First-principles data

## tetragonal Rb₂CdSnSe₄ in I-42m
r²SCAN+rVV10 results
energy spacing of the two uppermost valence bands: 0.00 eV

## KLiS in P4/nmm
DFT-r2SCAN results
energy spacing of the two uppermost valence bands: 0.00 eV

## rhombohedral Rb₂K₂CdAs₂ in R-3m
r²SCAN+rVV10 results
energy spacing of the two uppermost valence bands: 0.07 eV

## FrAcO2 in P63/mmc
DFT-r2SCAN results
energy spacing of the two uppermost valence bands: 0.00 eV

## orthorhombic RbNH₂SO₃ in Pbca
DFT-r2SCAN results
energy spacing of the two uppermost valence bands: 0.00 eV

## C16H14N2O5 in P-1
r²SCAN+rVV10 results
energy spacing of the two uppermost valence bands: 0.24 eV

## MgHg2Se2S in Cmc21
r²SCAN+rVV10 results
energy spacing of the two uppermost valence bands: 0.00 eV

## orthorhombic Rb₃ScAs₂ in Ibam
r²SCAN+rVV10 results
energy spacing of the two uppermost valence bands: 0.44 eV

## tetragonal Ra₃Sc₂O₅F₂ in I4/mmm
DFT-r2SCAN results
energy spacing of the two uppermost valence bands: 0.00 eV

## monoclinic Li₃Y₂AcS₆ in C2/m
DFT-r2SCAN results
energy spacing of the two uppermost valence bands: 0.17 eV

## rhombohedral Y₂MgPdO₆ in R-3
DFT-r2SCAN results
energy spacing of the two uppermost valence bands: 0.39 eV

## LaAgO2 in R-3m
DFT-r2SCAN results
energy spacing of the two uppermost valence bands: 0.00 eV

## Rb2YAcSe4 in P2/m
r²SCAN+rVV10 results
energy spacing of the two uppermost valence bands: 0.00 eV

## RbLi6TaO6 in R-3m
DFT-r2SCAN results
energy spacing of the two uppermost valence bands: 0.14 eV

## orthorhombic SrNdCuSe₃ in Cmcm
r²SCAN+rVV10 results
energy spacing of the two uppermost valence bands: 0.00 eV

## La2MgSnO6 in R-3
DFT-r2SCAN results
energy spacing of the two uppermost valence bands: 0.08 eV